DFT (PBE) predicts that N at the O position (N_O) in rutile hafnium(IV) oxide (dopant: N, 25%) has a net spin moment of the cell of 1 μB and a largest spin moment on one atom of 0.518 μB. DFT (PBE) predicts that the neutral Fe vacancy (V_Fe) (next to 2 Co and 6 Fe) in Fe7Co (Im-3m, cubic) (32-atom supercell) (remark: doubtful) has a net spin moment of the cell of 73.53 μB.